At the r2SCAN on r2SCAN+rVV10 geometries level, a surface O atom (bonded to Si, and to Si of the adsorbate; 0.1 Å above the adsorbate-free surface's top heavy atom) beside the adsorbed product of the step O-H* + Si2Cl6 → O-Si(SiCl3)Cl2* + HCl (SiCl3 = trichlorosilyl) on α-cristobalite SiO2(101) with 4.9 Q³ silanols/nm² (surface coverage 0.61 nm⁻²) (remark: the product may have lower forms) shows a Bader charge of O (ground state) of -1.61 e and a Bader charge of O (with the core hole, counting its charge) of -0.91 e.
According to r2SCAN on r2SCAN+rVV10 geometries, a surface O atom (bonded to H and 2 Al, and to N of the adsorbate; donating 2 H bonds to O; level with the adsorbate-free surface's top heavy atom) beside intact adsorbed NH on hydroxyl-covered (0001) face of alpha-Al2O3 bearing 15.3 bridged OH groups per square nanometre (surface coverage 0.73 nm⁻²) (remark: at best metastable, as a reacted form is lower) has a Bader charge of O (ground state) of -1.15 e and a Bader charge of O (with the core hole, counting its charge) of -0.78 e.
At the r²SCAN level, Si substituting for Ga next to Si substituting for Ga in InGaZnO4 (space group P2/m) (+2 charge state, Ga and Zn arranged in ordered rows) shows a Bader charge of O (mean over 2 atoms 1.4 Å from the defect's centre) of -1.50 e, a Bader charge of O (mean over 4 atoms 2.4 Å from the defect's centre) of -1.49 e, a Bader charge of Zn (mean over 4 atoms 2.8 Å from the defect's centre) of 1.34 e, a Bader charge of O (mean over 2 atoms 3.4 Å from the defect's centre) of -1.49 e and a Bader charge of Ga (mean over 2 atoms 3.6 Å from the defect's centre) of 1.93 e.
At the r2SCAN on r2SCAN+rVV10 geometries level, a surface O atom (bonded to Hf, and to Hf of the adsorbate; level with the adsorbate-free surface's top heavy atom) beside the adsorbed product of the step O-H* + O-HfI3* → (O)2HfI2* + HI (earlier: HfI4 binds at O-H and loses I as HI) on hydroxylated monoclinic HfO2(-111), with 2.3 terminal OH and 2.3 bridging OH per nm² (coverage 0.76 per nm²) (remark: the product may have lower forms) shows a Bader charge of O (ground state) of -1.19 e and a Bader charge of O (with the core hole, counting its charge) of -0.72 e.